Calculated properties

With rev-vdW-DF2 on r²SCAN+rVV10 geometries, we obtain for Sn single atom + 2 V_Se2 (adjacent columns) in free-standing 1H-WSe2 monolayer (remark: not checked against measurements; leaving the opening costs more) a through-sheet diffusion barrier from where the atom lands of 1.57 eV and an energy barrier for passing through the monolayer from its lowest-energy site of 1.62 eV.
With r²SCAN ΔSCF on r²SCAN+rVV10 geometries, we obtain for a C atom (in C6H18HfN3; bonded to 3 H and N; one of 6 alike) of the adsorbed product of the step O-H* + Hf(NMe2)4 → O-Hf(NMe2)3* + HNMe2 on β-Si3N4(0001) (6.0 OH/nm², 6.0 NH/nm²) (coverage = 0.67/nm2) (remark: not checked against measurements; the surface is metastable, as it has a lower form; the product may have lower forms) a core-level C 1s binding-energy shift relative to C bonded to 3 H and N in gaseous Hf(NMe2)4, a mean over 8 such atoms of 0.13 eV, an initial-state contribution to the C 1s core-level binding-energy shift relative to C bonded to 3 H and N in gaseous Hf(NMe2)4, averaged over 8 such atoms of 0.75 eV and a final-state (screening) contribution to the C 1s core-level shift relative to C bonded to 3 H and N in gaseous Hf(NMe2)4, a mean over 8 such atoms of -0.62 eV.